We ran optB88-vdW on hexagonal MnAs (manganese arsenide) [P63/mmc] (in the unit cell of MnSb) and found that its magnetic moment per atom is 1.73 Bohr magnetons per atom. Experiment gives unstrained MnAs (phase not stated) a saturation moment per atom of 1.7 μB (saturation moment at 0 K).

We ran PBE on tetragonal Sc4YN5 (scandium yttrium nitride) [I4/mmm] (ε_[001] = -1%, uniaxial) and found that its DOS near E_F (about ±0.2 eV) is 0.022 states/eV per atom, its strain energy is 1.322 meV atom⁻¹ and its uniaxial stress σ (positive in tension) is -3.570 GPa.

We ran PBEsol on T′-La2PdO4 [I4/mmm] and found that its volumetric mass density is 7.320 g/cc, its ⟨d_NN⟩ is 2.221 Å, its unit-cell parameter a is 4.042 Å, its cell parameter along the c axis is 12.45 Å and its average distance from the Pd site to its 4 nearest neighbors is 2.021 Å. In experiments on it, the density is 7.177 g/cm³ (powder, X-ray) and a = 4.055, c = 12.62 Å (powder).

We ran r2SCAN+rVV10 on orthorhombic Sn3SiO8 [Pmmm] (biaxially strained by -1% in the (010) plane) and found that its m_h* (harmonic average over directions) is 1.803 m0.

We ran r2SCAN+D3(BJ) on tetragonal CaFCl [P4/nmm] (ε_biax = +1.5% in the (001) plane, all other strains zero) (remark: doubtful) and found that its m_h* (harmonic average over directions) is 1.893 m0.

We ran PBEsol on rhombohedral Zn2SnGeO6 [R3] (biaxially strained by +0.8% in the (10-10) plane) and found that its cell parameter along the c axis is 13.69 Å, its volumetric mass density is 6.586 g/cc, its ⟨d_NN⟩ is 1.947 Å, its shortest center-to-vertex distance in the Sn coordination polyhedron is 2.041 Å, its longest Sn bond length in the first coordination shell is 2.138 Å and its lattice strain perpendicular to the (10-10) planes is -0.633 %.

We ran LDA on tetragonal Fe-Co-Ni compound Fe5Co3Ni2 [P4/mmm] and found that its magnetic moment per atom is 1.90 Bohr magnetons per atom.

When trigonal CaZn2Sb2 (calcium zinc antimonide) [P-3m1] is calculated with PBEsol, the ΔH_f is -0.43 eV atom⁻¹.

When rhombohedral RuScAl2O6 (ruthenium scandium aluminum oxide) [R3] is calculated with SevenNet-0 (machine-learned potential), the average volume per atom is 9.9 Å3/atom.

We ran WC on orthorhombic SnGeO4 [Cmmm] (ε_[001] = +2%, uniaxial) and found that its calculated bandgap energy is 0.43 eV.

When rhombohedral ZnSiN2 [R3m] is calculated with PBEsol, the m_h* (harmonic average over directions) is 0.565 m0.

When monoclinic GaAl2BP4 [Pm] (biaxially strained by -1% in the (001) plane) is calculated with PBE, the strain energy is 1.927 meV atom⁻¹ and the average in-plane stress (tensile positive) is -1.642 GPa.